First-principles data

With DFT-r2SCAN, we obtain for a CdIn2GeAs4(102) slab (space group I-42m, no. 121) (remark: on (102), with the saddle 0.08 eV below the gas) a barrier to splitting gaseous H2O in r2SCAN of 0.00 eV.